{"compound": "CO adsorbed on GaAs(110), with one OH on each top Ga and one H on each top As", "system": "coverage 0.74 per nm², reacted: CHO2 (with OH from the surface, on Ga)", "method": "ωB97M-V//r2SCAN+rVV10", "remark": "not checked against measurements; the surface is metastable, as it has a lower form; other products may be lower", "reactive adsorption energy from the gas (negative if exothermic) [eV]": -0.79}
{"compound": "t-HfO2:Lu (P42/nmc) with 6.25% Lu on the cation sublattice and 1.56% charge-compensating V_O on the O sublattice", "system": "in-plane lattice fixed to the polar phase's (001) plane at +2% biaxial strain, most stable orientation of this phase, one Hf30Lu2O63 special quasirandom structure", "method": "r2SCAN+rVV10", "remark": "the tetragonal cell is distorted, and is tetragonal only on average", "density [g/cm³]": 10.060, "effective polar phonon frequency [cm-1]": 254}
{"compound": "Si2H6* → SiH3SiH2* + H* step on Si-terminated NiSi2(111) at a CH2CHCH2 precoverage of 5.2 nm⁻²", "system": "slab cell with a surface area of 1.15 nm²", "method": "r2SCAN+rVV10//rev-vdW-DF2", "remark": "the same calculation in rev-vdW-DF2 missed its lab check on clean surfaces' barriers; the layer has a lower arrangement that the search missed; the surface itself rearranges; counts from the reactant's rearranged layer; the search may have missed a lower arrangement of the layer", "energy of the transition state relative to the gas-phase reactant [eV]": 1.11, "energy of the transition state less that on the clean surface, both relative to the gas [eV]": 0.89}
{"compound": "interstitial Ni in amorphous Nb2O5", "system": "ground-state site in each structural model, averaged over models", "method": "HSE06 on r2SCAN geometries", "remark": "not checked against measurements; a learned potential made the glass; charge or spin leaves the guest in some cells", "transition level above valence band (+2/+1) [eV]": 3.62}
{"compound": "the transition state of the gas-phase protolysis MoH2(EtCp)2 + CH3OH → MoH(CH3O)(EtCp)2 + H2", "system": "singlet path", "method": "ωB97X-D3(BJ)", "magnitude of the imaginary frequency [cm-1]": 1050, "Mo-H distance (additional bond between the two reactants) [Å]": 2.41, "Mo-H Mayer bond order (additional bond between the two reactants)": 0.15, "total Hirshfeld charge on the first reactant's atoms [e]": 0.34}
{"compound": "alpha-Al2O3", "space_group": "R-3c", "system": "complex formed by a chlorine atom occupying an oxygen lattice site and a germanium atom occupying an aluminum lattice site, charge -1, spin 1/2, about C1 symmetry, nucleus: O with 4 Al at 1.87 to 1.99 Å, 2.78 Å from the atom with the most spin, mean of 2 alike", "method": "HSE06", "isotropic ¹⁷O hyperfine coupling a [MHz]": -58.5, "axial ¹⁷O hyperfine coupling b (A∥ = a + 2b) [MHz]": -6.06, "quadrupole coupling eQVzz/h of ¹⁷O [MHz]": 2.46, "field-gradient asymmetry η": 0.40, "net spin on the atom (in its Voronoi cell) [electrons]": 0.052, "net s spin on the atom (in its PAW sphere) [electrons]": 0.006}
{"compound": "bare TiN(100)", "system": "Ge atom (bonded to 4 Cl) of intact adsorbed GeCl4, coverage 0.86 per nm²", "method": "r2SCAN on r2SCAN+rVV10 geometries", "remark": "partly dissociated, with a bond stretched by over 18%", "Bader charge of Ge (ground state) [e]": 1.14, "Bader charge of Ge (with the core hole, counting its charge) [e]": 0.92, "adsorbate's gain of Bader electrons with the core hole (which overstates the charge transfer)": 0.99}
{"compound": "amorphous 1:4:1 indium-gallium-zinc oxide", "system": "O atom (neighbours Ga at 1.82 Å (which has 4 O), Ga at 1.98 Å (5 O), In at 2.22 Å (5 O)), quenched sample no. 7, free of defects, convolved with a 1 eV broadening function, energies calibrated on the observed peak of ZnO", "method": "r2SCAN with half a core hole", "remark": "such values missed their lab check; a learned potential made the glass", "onset of the O K-edge absorption (where the cross-section reaches 0.25 Mb) [eV]": 532.01, "centroid of the O K-edge absorption (over 528 to 548 eV) [eV]": 539.00, "peak energy of the O K-edge absorption (1st of 3 peaks) [eV]": 535.2, "peak energy of the O K-edge absorption (2nd of 3 peaks) [eV]": 539.3, "peak energy of the O K-edge absorption (3rd of 3 peaks) [eV]": 545.1}
{"compound": "the reaction H2O2* → 2 OH* on Ir(111) precovered with 9.7 O per nm²", "system": "1.03 nm² cell", "method": "r2SCAN+rVV10//rev-vdW-DF2", "remark": "not checked against measurements; the layer rearranges into a higher form than its reference, and a lower one may exist; the search may have missed a lower arrangement of the layer", "reaction energy (each species adsorbed separately) [eV]": -1.81}
{"compound": "Ru(PF3) adsorbed on the Ru(0001) surface precovered with 5.9 × 10^14 CO/cm²", "system": "slab cell with a surface area of 1.02 nm²", "method": "RPBE//rev-vdW-DF2", "remark": "the same calculation in rev-vdW-DF2 missed its lab check on clean surfaces; a bond is so stretched that an adsorbate may be little more than its pieces; a ligand is bound by another atom than usual", "formation energy (against Ru(s), HF(g), PH3(g) and H2(g)) [eV]": 0.25, "change in adsorption energy from the clean surface (positive if weaker) [eV]": 1.11}
{"compound": "a-SiO2 (4.1 OH/nm²)", "system": "Sb atom (in C2H6NSb; bonded to N, and to 2 O of the surface) of the adsorbed product of the step O-H* + O-Sb(NMe2)2* → (O)2Sb(NMe2)* + HNMe2 (earlier: Sb(NMe2)3 binds at O-H and loses NMe2 as HNMe2), adsorbate coverage of 0.69 per nm²", "method": "r2SCAN ΔSCF on r2SCAN+rVV10 geometries", "remark": "its lab check passed, but had no case like this; one small patch, and a learned potential made the glass; the surface is metastable, as it has a lower form; its calibration, in a metal, may not carry over; the product may have lower forms; less sure, as electrons probably drifted into a level that the hole pulls down", "core-level Sb 3d5/2 binding energy (from the vacuum level of the adsorbate-free surface, calibrated to one measured line) [eV]": 535.96}
{"compound": "amorphous In-Ga-Zn oxide (In:Ga:Zn = 1:1:2)", "system": "O atom (bonded to 2 Ga and 2 Zn; to 1 In, 1 Ga and 2 Zn without the defect; 2.94 Å from the defect) at interstitial H (charge -1; as a hydroxyl; nearest metals Zn at 2.4 Å, In at 2.6 Å, In at 2.7 Å, Ga at 2.9 Å and Zn at 2.9 Å)", "method": "r²SCAN", "remark": "such values missed their lab check; a learned potential made the glass; it may ionize in a larger cell; metals trap two of the electrons, and in HSE06 such forms are almost never as stable as charge +1; includes a lasting rearrangement of the glass", "quadrupole coupling C_Q of ¹⁷O [MHz]": 2.47, "field-gradient asymmetry η": 0.85}
{"compound": "Ga2O3", "space_group": "R-3c", "system": "corundum structure, uniaxial tension along [0001], all other stress components relaxed", "method": "r²SCAN", "remark": "on a k-mesh that may miss the band edges", "theoretical band gap (at 0% tensile strain) [eV]": 3.46, "theoretical band gap (at 1% tensile strain) [eV]": 3.40, "theoretical band gap (at 2.5% tensile strain) [eV]": 3.30, "theoretical band gap (at 5% tensile strain) [eV]": 3.09, "theoretical band gap (at 7.5% tensile strain) [eV]": 2.82, "theoretical band gap (at 10% tensile strain) [eV]": 2.52}
{"compound": "amorphous In2O3", "system": "In atom (bonded to 5 O at 2.00 to 2.26 Å), defect-free, quenched sample 6", "method": "HSE06 on r2SCAN geometries", "remark": "such values missed their lab check, which had only other elements; a learned potential made the glass", "quadrupole coupling C_Q of ¹¹⁵In [MHz]": 242}
{"compound": "Hf(MeCp)2Me(OMe) adsorbed on bare W(110)", "system": "associative (non-dissociative) adsorption at 0.67 nm⁻²", "method": "vdW-DF2", "remark": "partly dissociated, with a bond stretched by over 18%", "shortest bond from adsorbate Hf to surface W [Å]": 3.10}
{"compound": "breakdown of CHCCHCO already adsorbed on rhodium (100) into CHCCH* and CO*", "method": "RPBE//rev-vdW-DF2", "remark": "not checked against measurements", "reaction energy (each species adsorbed separately) [eV]": -0.71}
{"compound": "polar Pca2₁ phase of HfO2 with 6.25 cat.% Nd and compensating vacancies on 1.56% of O sites", "system": "(111) film, +2% biaxial strain, one Hf30Nd2O63 SQS, lowest-barrier unconstrained switching path found, 32 f.u.", "method": "r2SCAN+rVV10", "remark": "not checked against measurements", "switching barrier [meV per formula unit]": 43.8}
{"compound": "Ge4Se3S", "space_group": "P-1", "system": "H on Se's site, an ordered alloy, on the 2i site with 3 Ge neighbours at a mean 2.57 Å", "method": "r2SCAN+rVV10", "Bader charge of the H atom (defect charge +1) [e]": -0.37, "Bader charge of the H atom (defect charge -1) [e]": -0.37}
{"compound": "amorphous SnO2 containing an H_i defect", "system": "N = 156 atoms, sample 6", "method": "HISS + transition-state theory with r2SCAN prefactors", "remark": "a learned potential made the glass; the activation energy is too high, to judge by measurements on In-Ga-Zn oxides", "log10 of the defect's diffusivity in cm²/s (charge +1, at 100 °C)": -21.4, "log10 of the defect's diffusivity in cm²/s (charge +1, at 200 °C)": -17.4, "log10 of the defect's diffusivity in cm²/s (charge +1, at 300 °C)": -14.8, "log10 of the defect's diffusivity in cm²/s (charge +1, at 400 °C)": -12.9}
{"compound": "zinc-blende ZnS", "space_group": "F-43m", "system": "Cu on Zn's site", "method": "HSE06", "remark": "this method missed its lab check on levels", "zero phonon line (electron capture at charge 0) [eV]": 2.30, "relaxation energy (electron capture at charge 0) [eV]": 0.27, "mean phonon energy (electron capture at charge 0) [meV]": 33, "lower bound on the Huang Rhys factor (electron capture at charge 0)": 8.0, "classical barrier to nonradiative capture (electron capture at charge 0) [eV]": 3.88, "emission peak if radiative (electron capture at charge 0) [eV]": 2.03}
{"compound": "4H-SiC", "system": "calcium atom occupying a silicon lattice site, 4H polytype, charge +1, spin 3/2, on the quasi-cubic site of Si, about Cs symmetry, nucleus: C with 4 Si at 1.86 to 1.90 Å, 5.54 Å from the atom with the most spin, mean of 2 alike", "method": "r2SCAN on HSE06 geometries", "remark": "a state with opposed spins is lower; the ground state is unsure", "net spin on the atom (in its Voronoi cell) [electrons]": 0.063}
{"compound": "gaseous SiCl2(NMe3)", "system": "name: dichloro(trimethylamine)silicon", "method": "binary-encounter-Bethe (BEB) theory on G0W0 levels//ωB97X-D3(BJ)", "remark": "this method missed its lab check", "peak total electron-impact ionization cross section [Å²]": 22.1}
{"compound": "rutile TiO2", "space_group": "P42/mnm", "system": "tungsten atom occupying a titanium lattice site, charge 0, spin 1, about Cs symmetry, nucleus: Ti with 6 O at 1.93 to 2.00 Å, 3.56 Å from the atom with the most spin", "method": "HSE06", "remark": "hardly checked against measurements for such a metal; much of the isotropic part may be the PAW potential's error; the orbital term is left out, and may be large", "principal ⁴⁷Ti hyperfine value (smallest in size) [MHz]": -5.94, "principal ⁴⁷Ti hyperfine value (middle in size) [MHz]": -6.17, "principal ⁴⁷Ti hyperfine value (largest in size) [MHz]": -6.56, "core-polarization part of the isotropic ⁴⁷Ti hyperfine coupling [MHz]": 1.25}
{"compound": "O_i in a melt-quenched a-InGaZnO4 model, dT/dt = -3 K/ps during the quench", "system": "at a site where it rests at charge 0 as a peroxide ion, with O bonded to Ga at 2.01 Å, In at 2.19 Å, In at 2.30 Å, and O bonded to Zn at 1.96 Å, In at 2.42 Å, Fermi level at the conduction band minimum, against ½O2", "method": "HSE06", "remark": "a learned potential made the glass; not checked against measurements, and a related check on crystals missed; one site in one model", "formation energy (charge 0) [eV]": 1.16, "formation energy (charge -2) [eV]": -0.62}
{"compound": "F-43m BP host with beryllium incorporated at 1.56% of the boron lattice positions (6.7×10²⁰ cm⁻³)", "system": "periodically doped with neutral impurities, r2SCAN cell parameters from before doping, excluding SOC", "method": "TASK on r2SCAN geometries", "remark": "the same calculation in HSE06 missed its lab check", "optical effective mass of the holes [m_e]": 0.365, "unscreened plasma energy [eV]": 1.59}
{"compound": "dissociation of adsorbed (CH3)3CNH2 into adsorbed (CH3)3CNH and H on Mo(110) with 2.3 preadsorbed Cp ligands per nm²", "system": "slab cell with a surface area of 1.75 nm²", "method": "r2SCAN+rVV10//rev-vdW-DF2", "remark": "the same calculation in rev-vdW-DF2 missed its lab check on clean surfaces' barriers", "activation barrier from the adsorbed reactant [eV]": 0.77}
{"compound": "HCl-mediated Al–N bond scission in the AlN model cluster Al(OH)F(H2O)-NHAl(OH)2(H2O) in water", "system": "reactants plus 3 explicit H2O, preformed etchant complex conc. 1 M, incoming group attaches to the metal first", "method": "PBE0-D3(BJ)/SMD//B3LYP-D4", "remark": "this method missed its lab check; includes the metal's uptake of water; the metal may hold too few waters; forms with a further bridge, which can be much lower, were left out", "Gibbs energy of the reactant complex relative to the separated reactants (25 °C) [kJ/mol]": -53.4, "Gibbs energy of the first transition state relative to the separated reactants (Al-Cl forms, 25 °C) [kJ/mol]": -6.4, "Gibbs energy of the intermediate relative to the separated reactants (with the bond whole and a new group other than water on the metal, 25 °C) [kJ/mol]": -31.7, "Gibbs energy of the second transition state relative to the separated reactants (Al-N breaks and H transfer, 25 °C) [kJ/mol]": 31.0, "Gibbs energy of the product complex relative to the separated reactants (25 °C) [kJ/mol]": -75.4}
{"compound": "the aqueous cleavage of the Ge-Si bond of GeH2(OH)-SiH3 (a cluster model of SiGe) by acid hydrolysis with H3O⁺", "system": "3 further explicit waters, etchant at 1 mol/L, direct path with no adduct", "method": "r2SCAN-D4/SMD//B3LYP-D4", "remark": "this method missed its lab check; the change with temperature is unreliable; probably too high, as the hydronium must stay beside the bond; ωB97M-V's barriers for Ge and SiGe are far above those from measured etch rates", "log10 of the Eyring rate per bond in s⁻¹ (80 °C, 1 mol/L of etchant)": -15.5, "log10 of the Eyring rate per bond in s⁻¹ (160 °C, 1 mol/L of etchant)": -12.1}
{"compound": "a shorted capacitor of polar (Pca21) ZrO2 (001) between Ti-ended TiN(111) electrodes", "system": "8 cation planes thick, rock-salt TiN strained to fit the film, abrupt single-domain model, polarization counted from cubic fluorite, with 1/2 F added for each outermost cation at its top interface, polarized away from the top interface", "method": "LDA on r2SCAN+rVV10 geometries", "remark": "not checked against measurements; a band edge is near the Fermi level in r2SCAN+rVV10, so carriers may spill into the film; electrons in the film probably pin an interface's barrier; a band edge is near the Fermi level in r2SCAN+rVV10, so carriers may spill into the film in the reference capacitor; electrons in the film probably pin an interface's barrier in the reference capacitor", "shift of the top interface's electron barrier from the stoichiometric interface's [eV]": -0.07}
{"compound": "MgO", "space_group": "Fm-3m", "system": "vacancy of O, net spin 0 μB at charge +2 and 1 μB at charge +1", "method": "HISS", "remark": "such values missed their lab check", "vertical emission energy if radiative (electron capture at charge +2) [eV]": 3.26, "vertical photoionization energy (electron release from charge +1) [eV]": 5.93, "vertical emission energy if radiative (hole capture at charge +1) [eV]": 1.88, "vertical photoionization energy (hole release from charge +2) [eV]": 4.55}
{"compound": "Si3Ge (space group P-4m2) in which Bi replaces 3.12% of the Ge atoms (3.8×10²⁰ cm⁻³)", "system": "ordered alloy, neutral dopants in a periodic supercell, undoped r2SCAN lattice parameters, without SOC", "method": "TASK on r2SCAN geometries", "remark": "not checked against measurements; the Fermi level is uncertain; the sampled k-points may miss some valleys", "Fermi level above the conduction band edge [eV]": 0.378}
{"compound": "Mo2N", "space_group": "I41/amd", "system": "migration of the magnesium interstitial", "method": "r²SCAN", "remark": "not checked against measurements; the host's order may not be its lowest; the perfect host can distort, which makes this less sure; the ideal crystal is unstable in this method; a lower path may be missing", "migration barrier (in all three dimensions) [eV]": 0.64, "solution energy at the highest saddle (against bulk Mg) [eV]": 6.40}